{"compound": "MnWN2", "space_group": "P63/mmc", "system": "Cr substituting for W, 1 in 8", "method": "HSE06", "DOS near E_F (about ±0.4 eV) [states/eV per atom]": 0.124, "spin polarization around the Fermi energy [%]": 16.91, "largest local magnetic moment (spin contribution) [μ_B]": 4.026}
{"compound": "(100)-oriented CoVO4 surface", "space_group": "C2/m, no. 12", "system": "slab thickness = 5.5 Å", "method": "LDA", "work function [eV]": 7.34}
{"compound": "Ag2TeSe4", "space_group": "Pbam", "system": "Sb substituting for Se (2-fold site), 1 in 16", "method": "r2SCAN", "average distance from the dopant site to its nearest neighbor [Å]": 2.471}
{"compound": "Yb3Pt4", "space_group": "R-3, no. 148", "system": "neutral Pt-site vacancy (VPt) (site 1 of 3), 28-atom host supercell, Yb-rich regime", "method": "PBEsol", "formation energy [eV]": -0.42}
{"compound": "In2SeS", "space_group": "Pmn21, no. 31", "system": "2D form, 1-layer", "method": "HISS", "electron affinity (EA) [eV]": 4.11}
{"compound": "β-yttrium disilicate", "system": "La at the Y position (LaY), 1 out of 6", "method": "HSE06", "calculated maximum gap around the Fermi energy [eV]": 6.578, "calculated highest occupied to lowest unoccupied eigenvalue gap [eV]": 6.578}
{"compound": "La2Sn2O7", "space_group": "Fd-3m", "system": "Ca substituting for La, 1 in 8", "method": "r2SCAN+D3(BJ)-ATM", "remark": "doubtful: the moment doesn't fit the electron count, so bands are partly filled on this k-mesh", "total magnetic moment per cell [μ_B]": 0.779, "largest local magnetic moment (spin contribution) [μ_B]": 0.085}
{"compound": "Au2CuSn3", "space_group": "C2/m", "system": "(100) surface, 13.0 Å film", "method": "r2SCAN", "E_surf [J/m^2]": 0.84}